Calculated properties

DFT (PBE) predicts that O8SiSn3 (space group Cmmm, #65) (uniaxial strain ∥ [001]: +1%) has a mean atomic volume of 11.4 Å³/atom.

rigid-ion Morse (force field) gives GeO8Sn3 (space group I-42m, #121) a mean atomic volume of 11.2 Å³/atom.

MACE-MPA-0 (machine-learned potential) predicts that CaO2RuS (space group P4/mmm, #123) has a mean atomic volume of 15.7 Å³/atom.

vdW-DF-C09 gives CoNi3Si8 (space group C2/m) (+1% biaxial strain in the (100) plane) a mean atomic volume of 13.3 Å³/atom.